Er₆RuPd₂ (space group P6̄2m)
functional: DFT-r2SCAN
crystal density: 10.25 g/cc
formation energy ΔEcp relative to the most competing phases: 46 meV atom⁻¹
D(EF): 1.13 per eV per atom

Sr3BeIn8I32 (space group P1)
functional: optB86b-vdW
magnetic moment: 0.00 μB per atom

KMg₂BiSe (space group Pnma)
functional: HSE06+D3
computed E_gap: 1.65 eV

BaMgAl₄CSe₆ (space group F4̄3m)
functional: DFT-r2SCAN
bulk elastic modulus: 70 GPa

Ca₃SbTe (space group P3m1)
functional: r2SCAN+rVV10
E_form: -1.23 eV atom⁻¹

YAl₂BO₆ (space group P2₁/c)
functional: r2SCAN+U ΔSCF, scaled to measurement
estimated lowest 4f→5d absorption energy of Ce³⁺: 3.86 eV

TiFe40Zn7 (space group P-42m)
functional: DFT-r2SCAN
V/N: 12.0 Å³/atom

Ca₂AgCd₃As₄ (space group P6̄m2)
functional: DFT-r2SCAN
magnetic moment: 0.00 μB per atom

Ca4Sn3Te7 (space group R-3m)
functional: r2SCAN+rVV10
E_form: -1.18 eV atom⁻¹

Ba₇S₃F₈ (space group R3̄m)
functional: r2SCAN+rVV10
E_form: -3.62 eV atom⁻¹

BiAl₂O₃F₃ (space group P6₃cm)
functional: the RPA on parting layers (on PBEsol's orbitals, with r2SCAN+D4's spacing and relaxation)
exfoliation energy in the random phase approximation: 50.2 meV/Å²

SnSe2 (space group Fd-3m), carriers: electrons
functional: HSE06 with spin-orbit coupling where it matters, at 300 K
n-type DOS effective mass md* at the HSE06 level: 0.50 mₑ

CsAg2VSe2S2 (space group P2)
functional: DFT-r2SCAN
crystal density: 4.05 g/cc
formation energy ΔEcp relative to the most competing phases: 11 meV atom⁻¹
atomisation energy per atom: 3.54 eV atom⁻¹

In (space group Pmmm)
functional: r2SCAN+rVV10
E_form: 0.03 eV atom⁻¹

Cd₂GeSiP₄ (space group I4̄), substitutional Pb impurity at the Cd site (Pb_{Cd})
functional: the study of a defect in DD-RSH-CAM (with r2SCAN's lattice and size correction)
EC − ED (DD-RSH-CAM): 1.08 eV
depth of the deepest CTL from the closest band edge (DD-RSH-CAM functional): 1.04 eV

hollandite BaTi₆O₁₂ (space group I4/m)
functional: r2SCAN+U
remark: the magnetic order is undecided
maximum local magnetic moment: 0.33 μB
magnetisation μ0M: 0.10 T
energy by which FM order is favored over the best competing order: 0.0 meV per magnetic atom